Calculated properties

Compound  System  Functional  Remark  Result
gaseous WCl5(SMe2)  name: pentachloro(dimethyl sulfide)tungsten  r²SCAN-D4//ωB97X-D3(BJ)  not checked against measurements  vertical IE 7.78 eV; adiabatic IE 7.66 eV; EA_v 2.69 eV; adiabatic EA 2.98 eV; anion VDE 3.13 eV
gaseous TiCpH3  name: (cyclopentadienyl)trihydridotitanium  r²SCAN-D4//ωB97X-D3(BJ)  not checked against measurements  vertical IE 9.53 eV; adiabatic ionization potential with rearrangement of the cation 6.74 eV; EA_v 0.66 eV; adiabatic EA 1.09 eV; anion VDE 1.32 eV
gaseous GeH2(AsH3)  name: (arsine)dihydridogermanium  CCSD(T)//ωB97X-D3(BJ)  not checked against measurements  vertical IE 8.34 eV; adiabatic IE 7.65 eV; adiabatic EA with rearrangement of the anion 0.67 eV; vertical detachment energy of the rearranged negative ion 1.88 eV
gaseous GaMe(OEt)  name: ethoxo(methyl)gallium  r²SCAN-D4//ωB97X-D3(BJ)  not checked against measurements  vertical IE 7.54 eV; adiabatic IE 6.50 eV; EA_v 0.92 eV; adiabatic EA 1.37 eV; anion VDE 1.63 eV
gaseous CuCl(N2)  name: chloro(dinitrogen)copper  r²SCAN-D4//ωB97X-D3(BJ)  not checked against measurements  vertical IE 9.84 eV; adiabatic IE 9.85 eV; EA_v 0.26 eV; adiabatic EA 0.64 eV; anion VDE 1.25 eV
gaseous Sc(vinyl)Cl2  name: dichloro(vinyl)scandium  r²SCAN-D4//ωB97X-D3(BJ)  not checked against measurements  vertical IE 9.88 eV; adiabatic ionization potential with rearrangement of the cation 8.84 eV; EA_v 0.89 eV; adiabatic EA with rearrangement of the anion 1.21 eV; vertical detachment energy of the rearranged negative ion 1.63 eV
gaseous Pt(CO)2(CNMe)  name: dicarbonyl(methyl isocyanide)platinum  B2GP-PLYP-D3(BJ)//ωB97X-D3(BJ)  not checked against measurements  vertical IE 8.41 eV; adiabatic IE 7.58 eV; EA_v 0.39 eV; adiabatic EA 0.81 eV; anion VDE 1.31 eV
gaseous Ti(OEt)4  name: tetraethoxotitanium  ωB97M-V//ωB97X-D3(BJ)  not checked against measurements  vertical IE 9.52 eV; adiabatic IE 8.59 eV; adiabatic EA 0.57 eV; anion VDE 1.39 eV
gaseous WCp(CO)(NO)  name: carbonyl(cyclopentadienyl)(nitrosyl)tungsten  PBE0-D3(BJ)//ωB97X-D3(BJ)  not checked against measurements; the double hybrid and the other functionals disagree; a ground state's spin is unsure  vertical IE 7.18 eV; adiabatic IE 7.05 eV
gaseous RuCpMe(CO)2  name: dicarbonyl(cyclopentadienyl)(methyl)ruthenium  r²SCAN-D4//ωB97X-D3(BJ)  not checked against measurements  vertical IE 8.11 eV; adiabatic IE 7.81 eV; adiabatic EA 0.36 eV; anion VDE 1.11 eV
gaseous TeO2F2  name: difluorodioxotellurium  CCSD(T)//ωB97X-D3(BJ)  not checked against measurements  vertical IE 12.81 eV; adiabatic IE 12.21 eV; EA_v 1.85 eV; anion VDE 4.75 eV
gaseous SnF3Cl  name: chlorotrifluorotin  B2GP-PLYP-D3(BJ)//ωB97X-D3(BJ)  not checked against measurements  vertical IE 13.23 eV; adiabatic IE 12.42 eV; EA_v 1.42 eV; adiabatic EA 2.51 eV; anion VDE 3.92 eV
gaseous AsI2  name: arsenic diiodide  CCSD(T)//ωB97X-D3(BJ)  not checked against measurements  vertical IE 7.96 eV; adiabatic IE 8.00 eV
gaseous Hf(NEtMe)  name: (ethylmethylamido)hafnium  B2GP-PLYP-D3(BJ)//ωB97X-D3(BJ)  not checked against measurements; spin-contaminated  vertical IE 5.92 eV
gaseous CrOBr3  name: tribromooxochromium  CCSD(T)//ωB97X-D3(BJ)  not checked against measurements; a large triples correction  vertical IE 9.27 eV; EA_v 3.75 eV; adiabatic EA 4.22 eV
gaseous MoO2H2  name: dihydridodioxomolybdenum  CCSD(T)//ωB97X-D3(BJ)  not checked against measurements  vertical IE 12.09 eV; adiabatic ionization potential with rearrangement of the cation 8.74 eV; EA_v 1.67 eV; adiabatic EA 2.28 eV; anion VDE 2.67 eV
gaseous GeMe3(OAc)  name: (acetato)trimethylgermane  r²SCAN-D4//ωB97X-D3(BJ)  not checked against measurements  vertical IE 9.33 eV; adiabatic IE 8.55 eV
gaseous SnFI3  name: fluorotriiodotin  ωB97M-V//ωB97X-D3(BJ)  not checked against measurements  vertical IE 9.97 eV; adiabatic IE 9.58 eV; adiabatic EA 2.74 eV
gaseous WOF4  name: tetrafluorooxotungsten  ωB97M-V//ωB97X-D3(BJ)  not checked against measurements  vertical IE 14.09 eV; adiabatic IE 12.84 eV; EA_v 1.99 eV; adiabatic EA 2.49 eV; anion VDE 3.14 eV
gaseous Ni(CO)2(PF3)  name: dicarbonyl(trifluorophosphine)nickel  B2GP-PLYP-D3(BJ)//ωB97X-D3(BJ)  not checked against measurements; the double hybrid and the other functionals disagree  vertical IE 10.05 eV; adiabatic IE 9.49 eV
gaseous B(OH)3  name: trihydroxyborane  CCSD(T)//ωB97X-D3(BJ)  not checked against measurements  vertical IE 12.48 eV; adiabatic IE 11.84 eV
gaseous WMe5  name: pentamethyltungsten  r²SCAN-D4//ωB97X-D3(BJ)  not checked against measurements  vertical IE 6.50 eV; adiabatic IE 6.36 eV; EA_v 0.02 eV; adiabatic EA 0.71 eV; anion VDE 1.49 eV
gaseous Nb(SH)  name: (sulfanyl)niobium  CCSD(T)//ωB97X-D3(BJ)  not checked against measurements  vertical IE 7.05 eV; adiabatic IE 7.03 eV
gaseous c-C4F8O  name: octafluorotetrahydrofuran  B2GP-PLYP-D3(BJ)//ωB97X-D3(BJ)  -  vertical IE 12.74 eV; adiabatic IE 11.86 eV
gaseous Ga(iPr)3  name: triisopropylgallium  PBE0-D3(BJ)//ωB97X-D3(BJ)  -  vertical IE 8.01 eV
gaseous MoH3  name: molybdenum trihydride  CCSD(T)//ωB97X-D3(BJ)  not checked against measurements  vertical IE 8.86 eV; adiabatic ionization potential with rearrangement of the cation 7.48 eV; EA_v 0.49 eV; adiabatic EA 1.21 eV; anion VDE 1.89 eV
gaseous AlH(NiPr2)  name: (diisopropylamido)hydridoaluminium  r²SCAN-D4//ωB97X-D3(BJ)  not checked against measurements  vertical IE 7.23 eV; adiabatic IE 5.93 eV; EA_v 0.48 eV; adiabatic EA 0.98 eV; anion VDE 1.25 eV
gaseous OsMe2  name: dimethylosmium  r²SCAN-D4//ωB97X-D3(BJ)  not checked against measurements  vertical IE 7.41 eV; adiabatic IE 7.40 eV; EA_v 0.70 eV; adiabatic EA 0.86 eV; anion VDE 1.97 eV
gaseous GaMeEt  name: ethyl(methyl)gallium  B2GP-PLYP-D3(BJ)//ωB97X-D3(BJ)  not checked against measurements  vertical IE 6.85 eV; adiabatic IE 5.80 eV; EA_v 0.58 eV; adiabatic EA 0.96 eV; anion VDE 1.23 eV
gaseous MoCl(NCMe)2  name: bis(acetonitrile)chloromolybdenum  PBE0-D3(BJ)//ωB97X-D3(BJ)  not checked against measurements  vertical IE 6.23 eV; adiabatic IE 5.06 eV; adiabatic EA with rearrangement of the anion 2.31 eV; vertical detachment energy of the rearranged negative ion 2.09 eV
gaseous C2H5Cl  name: chloroethane  r²SCAN-D4//ωB97X-D3(BJ)  this method's mean absolute error is over its lab check's limit  vertical IE 10.77 eV
gaseous Mo(OH)2  name: dihydroxomolybdenum  ωB97M-V//ωB97X-D3(BJ)  not checked against measurements  vertical IE 7.82 eV; adiabatic IE 7.06 eV; EA_v 0.69 eV; adiabatic EA 0.84 eV; anion VDE 0.94 eV